With PBEsol, we obtain for orthorhombic strontium calcium selenide Sr2CaSe3 (Cmcm) (shear strain of +2.25% between the [001] and [010] directions) a computed direct band gap of 1.750 eV.